Simulation summary

Within r2SCAN, amorphous Si oxynitride with 69% N (remark: a learned potential made the glass) is found to have a static dielectric constant ε_0 of 6.93.

melt-quenched amorphous SiOH (atomic ratio Si:O:H = 61:5:34, density 1.906 g/cm³) was studied in r²SCAN with HSE06's shift (remark: a learned potential made the glass; this method failed a lab check: refractive index), where its RI at 633 nm equals 3.104.

Within r2SCAN, melt-quenched amorphous Zr–Te–O (4.3 at.% Zr, 29 at.% Te and 66.7 at.% O) (remark: a learned potential made the glass) is found to have a static dielectric constant ε_0 of 21.4.

Within r²SCAN with HSE06's shift, melt-quenched amorphous Hf–Al–Y–O (23.9 at.% Hf, 6 at.% Al, 5.3 at.% Y and 64.8 at.% O) (remark: a learned potential made the glass) is found to have a computed optical band gap E_g from the Tauc plot of 5.66 eV and a RI at 633 nm of 2.009.

Within r2SCAN, amorphous Si93Zr7 oxynitride with 65% N (remark: a learned potential made the glass) is found to have a static dielectric constant ε_0 of 8.01.

Within r²SCAN with HSE06's shift, melt-quenched amorphous GeAsTe (atomic ratio Ge:As:Te = 26:36:38) (remark: a learned potential made the glass; this method failed a lab check: Tauc gap, between like materials) is found to have a computed optical band gap E_g from the Tauc plot of 0.713 eV.

melt-quenched amorphous Si–Al–O–N (21.3 at.% Si, 18.9 at.% Al, 37.7 at.% O and 22.1 at.% N) was studied in r²SCAN with HSE06's shift (remark: a learned potential made the glass), where its computed optical band gap E_g from the Tauc plot equals 5.33 eV and its RI at 633 nm equals 1.775.

Within r²SCAN+rVV10, amorphous Ti54Zr46 oxide (remark: a learned potential made the glass) is found to have a dens. of 4.729 g/cm3, a Young modulus of 132 GPa, an avg. CN of cations of 6.18, a mean nearest-neighbour bond distance of 2.044 angstrom and an E_form of -3.47 eV/atom.

melt-quenched amorphous GeAsSbSe (atomic ratio Ge:As:Sb:Se = 42:15:12:31) was studied in r²SCAN with HSE06's shift (remark: a learned potential made the glass), where its RI at 1550 nm equals 4.193.

Within r²SCAN+rVV10, melt-quenched amorphous In–Zn–W–O (21.3 at.% In, 14.5 at.% Zn, 4.4 at.% W and 59.8 at.% O) (remark: a learned potential made the glass) is found to have a dens. of 6.684 g/cm3, a Young modulus of 104 GPa, an avg. CN of cations of 5.20, a mean nearest-neighbour bond distance of 2.080 angstrom and an E_form of -1.80 eV/atom.

amorphous B74Si17O9 at 2.063 g/cm³ was studied in r²SCAN+rVV10 (remark: a learned potential made the glass), where its Young modulus equals 161 GPa, its mean nearest-neighbour bond distance equals 1.847 angstrom, its E_form equals 0.0257 eV/atom and its pressure equals -4.8 GPa.

melt-quenched amorphous Zr–Hf–Lu–O (18.2 at.% Zr, 12.8 at.% Hf, 2.7 at.% Lu and 66.2 at.% O) was studied in r²SCAN+rVV10 (remark: a learned potential made the glass), where its dens. equals 7.360 g/cm3, its Young modulus equals 148 GPa, its avg. CN of cations equals 6.50, its mean nearest-neighbour bond distance equals 2.134 angstrom and its E_form equals -3.70 eV/atom.

Within r²SCAN+D3, amorphous Ge18Si16As13Te43.5Se9.5 (remark: a learned potential made the glass) is found to have an E_form of 0.00117 eV/atom.

Within r2SCAN, melt-quenched amorphous Ta–Ti–W–O (13.3 at.% Ta, 9 at.% Ti, 6.6 at.% W and 71.1 at.% O) (remark: a learned potential made the glass) is found to have a static dielectric constant ε_0 of 17.1.

Within r2SCAN, melt-quenched amorphous Hf–Y–O (23.9 at.% Hf, 11.3 at.% Y and 64.8 at.% O) (remark: a learned potential made the glass) is found to have a static dielectric constant ε_0 of 18.4.

Within r²SCAN+rVV10, melt-quenched amorphous Zn–Ga–Si–O (25.2 at.% Zn, 10.4 at.% Ga, 7.8 at.% Si and 56.5 at.% O) (remark: a learned potential made the glass) is found to have a dens. of 4.690 g/cm3, a Young modulus of 84.4 GPa, an avg. CN of cations of 4.23, a mean nearest-neighbour bond distance of 1.901 angstrom and an E_form of -2.00 eV/atom.

melt-quenched amorphous Ti–Nb–O (15.7 at.% Ti, 15.1 at.% Nb and 69.2 at.% O) was studied in r²SCAN with HSE06's shift (remark: a learned potential made the glass), where its computed optical band gap E_g from the Tauc plot equals 4.06 eV and its RI at 633 nm equals 2.293.

amorphous Ge20Sb13Te67 was studied in r²SCAN+rVV10 (remark: a learned potential made the glass), where its dens. equals 5.663 g/cm3, its Young modulus equals 23.2 GPa, its average CN equals 2.70, its mean nearest-neighbour bond distance equals 2.789 angstrom and its E_form equals 0.0441 eV/atom.

melt-quenched amorphous Hf–Ba–O (22.2 at.% Hf, 16.7 at.% Ba and 61.1 at.% O) was studied in r²SCAN with HSE06's shift (remark: a learned potential made the glass), where its computed optical band gap E_g from the Tauc plot equals 5.20 eV and its RI at 633 nm equals 1.933.

Within r²SCAN with HSE06's shift, amorphous Hf49Ge36Al15 oxide (remark: a learned potential made the glass) is found to have a computed optical band gap E_g from the Tauc plot of 5.11 eV and a RI at 633 nm of 1.914.

melt-quenched amorphous Al–Hf–Zr–O–N (14.1 at.% Al, 12 at.% Hf, 10.1 at.% Zr, 60.6 at.% O and 3.2 at.% N) was studied in r²SCAN with HSE06's shift (remark: a learned potential made the glass), where its computed optical band gap E_g from the Tauc plot equals 4.73 eV and its RI at 633 nm equals 2.031.

Within r²SCAN with HSE06's shift, melt-quenched amorphous La–Al–O–N (22.5 at.% La, 20.8 at.% Al, 40.3 at.% O and 16.4 at.% N) (remark: a learned potential made the glass) is found to have a computed optical band gap E_g from the Tauc plot of 3.68 eV and a RI at 633 nm of 2.086.

melt-quenched amorphous SiSeS (atomic ratio Si:Se:S = 36:50:14) was studied in r2SCAN (remark: a learned potential made the glass), where its static dielectric constant ε_0 equals 5.88.

melt-quenched amorphous Hf–Y–Al–O (22.4 at.% Hf, 8.2 at.% Y, 5 at.% Al and 64.5 at.% O) was studied in r2SCAN (remark: a learned potential made the glass), where its static dielectric constant ε_0 equals 18.7.